Calculated properties

tetragonal NbAu3Zn2 (space group No. 123) by PET-OMat-S (machine-learned potential) → lowest ω_opt(Γ) (< 0 if imaginary) 42.31 cm⁻¹
triclinic C16H10ZnN4O2 (space group No. 2), uniaxial [100] strain of +2.4%, laterally clamped by RS-DDH → theoretical band gap 4.66 eV
tetragonal BaLi4GeSi2 (space group No. 123) by r²SCAN → cell volume per atom 22.1 Å^3/atom
tetragonal dizirconium silicide (Zr2Si) (space group No. 140) by RPA@r²SCAN → formation energy from the elements -0.80 eV per atom [measured: formation enthalpy -50 kcal/mol (CuAl2 type, 298 K)]
Pt3Si (space group C2/m), +0.75% biaxial strain in the (001) plane by CHGNet 0.3.0 (machine-learned potential) → cell volume per atom 15.3 Å^3/atom
rhombohedral RbLi2AsCl6 (space group No. 148) by SevenNet-l3i5 (machine-learned potential) → Hill-averaged shear modulus GH 6.46 GPa, Young's modulus (Voigt–Reuss–Hill average) 16.86 GPa, elastic stiffness c11 30.49 GPa, elastic stiffness c12 10.74 GPa, elastic stiffness c13 7.30 GPa, elastic stiffness c33 21.14 GPa
trigonal Rh5PtNi4 (space group No. 156), -2.4% strain applied along the [0001] axis by SevenNet-0 (machine-learned potential) → total energy per atom referenced to zero strain 5.936 meV atom⁻¹, longitudinal stress in uniaxial tension (+) or compression (−) -5.904 GPa
rhombohedral Na4BaAs2 (space group No. 166), +3% (10-10) biaxial strain by HSE → CBM effective mass 0.11 mₑ
tetragonal Sc2NbAs3 (space group No. 139) by PET-OMat-S (machine-learned potential) → elastic stiffness c44 29.44 GPa, isotropic Poisson ratio (VRH) 0.289, longitudinal sound speed in the polycrystalline material 5.394 km/s, S-wave velocity of the polycrystalline material 2.937 km/s, elastic Debye temperature θD 361.1 K
trigonal Fe6PtNi2 (space group No. 164) by r²SCAN → net spin moment 2.11 Bohr magnetons per atom
monoclinic NaGaBi (space group No. 12), [100], [010] shear strain component = +3.6% by PET-OMat-S (machine-learned potential) (remark: doubtful: it relaxed to a cell whose proportions differ from the given one's by over 8%) → total energy per atom referenced to zero strain 0.779 meV atom⁻¹, shear stress τ 0.238 GPa
cubic metallic rhodium (Rh) (space group No. 225), -1% (110) biaxial strain by TPSS → average DOS within approximately ±0.2 eV of the Fermi level 1.288 states/eV per atom, mean magnitude of the group velocity on the Fermi surface 6.156 10⁵ m/s, total energy per atom referenced to zero strain 5.358 meV atom⁻¹, mean in-plane stress (negative in compression) -6.261 GPa